Computed values

Ta6FePb2O18 [Cm] / PBE+U / net spin moment 0.1 μB per atom
Co2Pd [I4/mcm] / PBEsol / ΔHf 0.5 eV/atom
NiCoMn2P2 [R3m], under an applied pressure of 6 GPa / PBEsol / net spin moment 1.2 μB per atom
TiN [P6_3/mmc], uniaxial strain ∥ [11-20]: +2%, transverse dimensions constant / BLYP / average DOS within approximately ±0.2 eV of the Fermi level 0.536 states/eV per atom
GeSb2Te4, sheet / PBEsol / mean nearest-neighbor separation 2.959 Å / distance between the outermost atomic planes 10.73 Å / cell parameter a 4.210 Å / avg. NN distance at the Sb site (6 neighbors) 3.055 Å
Mo2NiCoO8 [C2/m] / PBE+U / atomic volume 13 Å³ per atom
Pd4PtFe3 [P4/mmm] / MACE-MPA-0 (machine-learned potential) / atomic volume 14 Å³ per atom
NiTiSi4 [R-3m], under uniaxial strain of -1% in the [11-20] direction / PBEsol / average DOS within approximately ±0.2 eV of the Fermi level 0.341 states/eV per atom / E_strained − E_unstrained 0.713 meV atom⁻¹ / stress along the uniaxial loading direction (positive for tension) -1.581 GPa
macedonite (TiPbO3), under uniaxial strain of +1.6% in the [110] direction / HSEsol / calculated direct band gap 3.281 eV
Sc3Al2N5 [Immm], +4.5% shear strain between [100] and [001] / PBEsol / calculated band-gap energy 0.4 eV
Mo3WS6Se2 [Cm], under an applied pressure of 6 GPa / GFN1-xTB (tight binding) (remark: doubtful) / effective mass of electrons 0.97 mₑ
NbTaO5 [Pm], uniaxial strain ∥ [001]: +2%, transverse dimensions constant / HSE06@PBE / calculated direct band gap 4.321 eV
delafossite CuRhO2 [R-3m], +1.5% shear strain between [0001] and [1-100] / r2SCAN / calculated direct band gap 1.470 eV
Ni8CoFe2Mn [P4/mmm] / MEAM (force field) / Hill-averaged shear modulus GH 86.73 GPa / Young's modulus E in the Hill approximation 224.7 GPa / elastic stiffness constant C11 269.3 GPa / elastic stiffness constant C12 137.8 GPa / elastic stiffness constant C13 140.3 GPa / elastic stiffness constant C33 273.4 GPa
Zr2ScKO6 [Amm2], lattice fixed to that of KScTi2O6 / r²SCAN+D3(BJ) / calculated direct band gap 4.442 eV
InCuPt2 [P4/mmm] / PBE / average DOS within approximately ±0.2 eV of the Fermi level 0.267 states/eV per atom / mean Fermi velocity ⟨vF⟩ 6.278 10⁵ m/s
SnGeS2Se2, sheet / MS2 / calculated direct band gap 0.709 eV
Co4B3 [C2/c] / MACE-MPA-0 (machine-learned potential) / ΔHf -0.3 eV/atom
Zr2SrBaO6 [Imm2], under uniaxial strain of +2.4% in the [001] direction / rigid-ion Morse (force field) / E_strained − E_unstrained 5.810 meV atom⁻¹ / stress along the uniaxial loading direction (positive for tension) 5.360 GPa
NiPtSTe [R3m] / vdW-DF-cx / average DOS within approximately ±0.2 eV of the Fermi level 0.688 states/eV per atom / mean Fermi velocity ⟨vF⟩ 4.580 10⁵ m/s
WMoS3Se [P3m1] / PBE+D3(BJ) / static dielectric constant κ 13
NiPdSi [P-62m], under uniaxial strain of +1.5% in the [0001] direction / PBEsol / average DOS within approximately ±0.2 eV of the Fermi level 0.248 states/eV per atom / stress along the uniaxial loading direction (positive for tension) 0.745 GPa
Ge3Si [P3m1] / PBEsol / atomic volume 22 Å³ per atom
MoNbTiSi6 [P2], (001) in-plane biaxial strain of +1.5% / r2SCAN / atomic volume 14 Å³ per atom
WTiSi2 [Pmm2] / LDA / average DOS within approximately ±0.2 eV of the Fermi level 0.417 states/eV per atom / mean Fermi velocity ⟨vF⟩ 5.839 10⁵ m/s
MnMg3O4 [C2/m] / LDA+U / net spin moment 0.0 μB per atom
SnGeSe2 [Pmc2_1] / GLLB-SC / effective mass of electrons 0.27 mₑ
Sr2HfMoN4 [C2/m] / revPBE / ΔHf -1.0 eV/atom
MoW2NbSe8 [Imm2] / GFN1-xTB (tight binding) / average DOS within approximately ±0.4 eV of the Fermi level 0.315 states/eV per atom
Zn3HgTe4 [Amm2] / PET-MAD-S 1.6 (machine-learned potential) / atomic volume 30 Å³ per atom
AlInP2 [P-4m2], uniaxial strain ∥ [001]: -3%, transverse dimensions constant / GFN1-xTB (tight binding) / lowest Γ-point phonon frequency excluding acoustic modes (imaginary reported as negative) 58.00 cm⁻¹
CeVO4 [I41/amd], +1.6% biaxial strain in the (100) plane / SevenNet-l3i5 (machine-learned potential) / E_strained − E_unstrained 5.369 meV atom⁻¹ / direction-averaged in-plane stress σip (positive for tension) 3.577 GPa